Calculated properties

Pd(AsF6)2 (space group P-1) by r²SCAN+rVV10 => RMS atomic displacement (Pd, a axis, 298 K) 0.100 Å, RMS atomic displacement (Pd, b axis, 298 K) 0.098 Å, rms thermal displacement of Pd atoms parallel to c at 298 K 0.104 Å, RMS atomic displacement (As, a axis, 298 K) 0.104 Å, RMS atomic displacement (As, b axis, 298 K) 0.098 Å, rms thermal displacement of As atoms parallel to c at 298 K 0.104 Å
BiScSe3 (space group R3m) by r²SCAN+rVV10 => rms thermal displacement of Bi atoms parallel to c at 298 K 0.127 Å, square root of the mean-square displacement (MSD) of Bi along an axis normal to c at 298 K 0.094 Å, rms thermal displacement of Sc atoms parallel to c at 298 K 0.102 Å, square root of the mean-square displacement (MSD) of Sc along an axis normal to c at 298 K 0.091 Å, rms thermal displacement of Se atoms parallel to c at 298 K 0.104 Å, square root of the mean-square displacement (MSD) of Se along an axis normal to c at 298 K 0.094 Å
Ca(H2SO4)2(HSO4)2 (space group P-1) by r²SCAN+rVV10 => RMS atomic displacement (Ca, a axis, 298 K) 0.135 Å, RMS atomic displacement (Ca, b axis, 298 K) 0.120 Å, rms thermal displacement of Ca atoms parallel to c at 298 K 0.137 Å, RMS atomic displacement (H, a axis, 298 K) 0.211 Å, RMS atomic displacement (H, b axis, 298 K) 0.179 Å, rms thermal displacement of H atoms parallel to c at 298 K 0.223 Å
AgGaSeS (space group Cc) by r2SCAN => RMS atomic displacement (Ag, a axis, 298 K) 0.169 Å, RMS atomic displacement (Ag, b axis, 298 K) 0.169 Å, rms thermal displacement of Ag atoms parallel to c at 298 K 0.173 Å, RMS atomic displacement (Ga, a axis, 298 K) 0.109 Å, RMS atomic displacement (Ga, b axis, 298 K) 0.109 Å, rms thermal displacement of Ga atoms parallel to c at 298 K 0.106 Å
Cu2MgSiSeS3 (space group Cm) by r2SCAN => RMS atomic displacement (Cu, a axis, 298 K) 0.122 Å, RMS atomic displacement (Cu, b axis, 298 K) 0.126 Å, rms thermal displacement of Cu atoms parallel to c at 298 K 0.123 Å, RMS atomic displacement (Mg, a axis, 298 K) 0.108 Å, RMS atomic displacement (Mg, b axis, 298 K) 0.106 Å, rms thermal displacement of Mg atoms parallel to c at 298 K 0.125 Å
Sr2AlWO6 (space group I4/mmm) by r²SCAN+U => rms thermal displacement of Sr atoms parallel to c at 298 K 0.080 Å, square root of the mean-square displacement (MSD) of Sr along an axis normal to c at 298 K 0.076 Å, rms thermal displacement of Al atoms parallel to c at 298 K 0.057 Å, square root of the mean-square displacement (MSD) of Al along an axis normal to c at 298 K 0.059 Å, rms thermal displacement of W atoms parallel to c at 298 K 0.049 Å, square root of the mean-square displacement (MSD) of W along an axis normal to c at 298 K 0.049 Å
WOBr4 (space group I4) by r²SCAN+rVV10 => rms thermal displacement of W atoms parallel to c at 298 K 0.076 Å, square root of the mean-square displacement (MSD) of W along an axis normal to c at 298 K 0.115 Å, rms thermal displacement of O atoms parallel to c at 298 K 0.080 Å, square root of the mean-square displacement (MSD) of O along an axis normal to c at 298 K 0.136 Å, rms thermal displacement of Br atoms parallel to c at 298 K 0.146 Å, square root of the mean-square displacement (MSD) of Br along an axis normal to c at 298 K 0.134 Å
Cu2ZnSiTe2S2 (space group C2) by r2SCAN => RMS atomic displacement (Cu, a axis, 298 K) 0.119 Å, RMS atomic displacement (Cu, b axis, 298 K) 0.126 Å, rms thermal displacement of Cu atoms parallel to c at 298 K 0.122 Å, RMS atomic displacement (Zn, a axis, 298 K) 0.113 Å, RMS atomic displacement (Zn, b axis, 298 K) 0.110 Å, rms thermal displacement of Zn atoms parallel to c at 298 K 0.110 Å